First-principles data

InAlS2Se in Cmc21, #36, sheet, 1L by PET-OMAD-S+D3(BJ) (machine-learned potential) -> cleavage energy 0.5 J/m^2
SiBiTe3 in R-3, #148, sheet, 3 monolayers by HSE06+D3 -> cleavage energy 0.2 J/m^2
In4Se3S in P2/m, #10, sheet, 2 monolayers by rVV10 -> cleavage energy 0.3 J/m^2
ZrSHBr in R3m, sheet, 2 layers by rVV10 -> cleavage energy 0.5 J/m^2